FrKAu4P2 in I-4m2, neutral P interstitial, 32-atom cell, from the pure elements | PET-MAD-S 1.6 (machine-learned potential) (remark: doubtful: it relaxed to a cell whose proportions differ from the given one's by over 8%) | E_form: 1.56 eV